Calculated properties

With DFT-r2SCAN, we obtain for an In atom (bonded to 6 O at 2.15 to 2.25 Å) in amorphous InGaZnO4 of low density (5.53 g/cm³) (defect-free, quenched sample 2) (remark: such values missed their lab check, which had only other elements; a learned potential made the glass; the sign means little, as η is near 1) a ¹¹⁵In quadrupole coupling C_Q (eQV_zz/h) of -124 MHz and an asymmetry parameter of the nuclear quadrupole interaction of 0.93.